Calculated properties

Compound & System & Method & Remark & Result \\
\hline
missing gallium atom with 3 added H near the interface of amorphous SiO₂ on amorphous InGaZnO₄ & in the amorphous InGaZnO₄, 2.6 Å away from interface 1 & DFT-r2SCAN & one site in one model; a metastable level in HSE06; the glass itself may hold the carrier; the passivant doesn't stay bonded at the defect; includes a wider rearrangement of the stack; an unsure charge correction; the same calculation in HSE06 missed its lab check & (+5/+4) charge transition level above the VBM of amorphous InGaZnO₄ 0.38 eV \\
indium substituting for hafnium near the interface of amorphous HfO₂ on amorphous InGaZnO₄ & site in the amorphous HfO₂ film, 1.5 Å off interface 1, CN = 6 (O) & TASK & one site in one model; a metastable level in HSE06; includes a wider rearrangement of the stack; involves a charge at which the stack's own anions bond to each other; not converged with the cell's size; the same calculation in HSE06 missed its lab check & (+1/0) charge transition level above the VBM of amorphous InGaZnO₄ 1.19 eV \\
carbon substituting for oxygen near the interface of amorphous Al₂O₃ on amorphous InGaZnO₄ & in the amorphous InGaZnO₄, 3.5 Å away from interface 2 & TASK & one site in one model; the glass itself may hold the carrier; a nearby site is lower; a lower state of another sort isn't counted; includes a wider rearrangement of the stack; an unsure charge correction; the same calculation in HSE06 missed its lab check & (+6/+4) charge transition level above the VBM of amorphous InGaZnO₄ 1.66 eV \\